DFT results

## AgAu<sub>4</sub>Ga<sub>2</sub>La (R-3m)
DFT-r2SCAN results
elastic shear modulus: 23.7 GPa
E: 65.6 GPa
Poisson ratio: 0.39
mass density: 12.1 g/cm^3
bulk modulus −V(∂P/∂V): 92.3 GPa
Ranganathan–Ostoja-Starzewski anisotropy index: 2.8

## Co<sub>3</sub>Ga<sub>4</sub>Pd (Pmmm)
DFT-r2SCAN results
elastic shear modulus: 70.9 GPa
E: 187 GPa
Poisson ratio: 0.32
mass density: 9.32 g/cm^3
bulk modulus −V(∂P/∂V): 170 GPa
Ranganathan–Ostoja-Starzewski anisotropy index: 0.73